Computed values

We ran r2SCAN+rVV10 on TiO₂:C (rutile, 1 C_Ti in 16 f.u.) (stress-free, space group Cm) (remark: not checked against measurements) and found that its mean Ti–X distance (X = bonded atom) is 1.940 Å, its minimum first-shell bond length R_min of Ti is 1.757 Å, its ECoN(Ti) is 5.6, its maximum Ti displacement from the ideal position is 0.18 Å, its mean C–X distance (X = bonded atom) is 1.290 Å and its minimum first-shell bond length R_min of C is 1.283 Å.
When perovskite-phase BaTiO₃ with Y occupying 6 of the Ba sites and Al occupying 6 of the Ti sites in 8 formula units (one quasi-random cell, stress-free, space group Cc) is calculated with r2SCAN+rVV10 (remark: not checked against measurements), the mean Ti–X distance (X = bonded atom) is 1.943 Å, the minimum first-shell bond length R_min of Ti is 1.912 Å, the ECoN(Ti) is 6, the maximum Ti displacement from the ideal position is 0.05 Å and the maximum O displacement from the ideal position is 0.51 Å.
When rutile TiO₂ with 1 Ti replaced by Y and 1 by P in a supercell of 16 formula units (lowest arrangement found, stress-free, space group P1) is calculated with r2SCAN+rVV10 (remark: not checked against measurements; the rutile cell can't hold a distortion that may lower it), the mean Ti–X distance (X = bonded atom) is 1.941 Å, the minimum first-shell bond length R_min of Ti is 1.727 Å, the ECoN(Ti) is 5.5, the maximum Ti displacement from the ideal position is 0.27 Å, the mean Y–X distance (X = bonded atom) is 2.218 Å and the minimum first-shell bond length R_min of Y is 2.156 Å.
We ran r2SCAN+rVV10 on anatase TiO2 with 1 Sb for Ti and 1 N for O in 16 formula units (lowest arrangement found, stress-free, space group Pm) (remark: not checked against measurements) and found that its mean Ti–X distance (X = bonded atom) is 1.948 Å, its ECoN(Ti) is 5.9, its mean Sb–X distance (X = bonded atom) is 1.983 Å and its ECoN(Sb) is 6.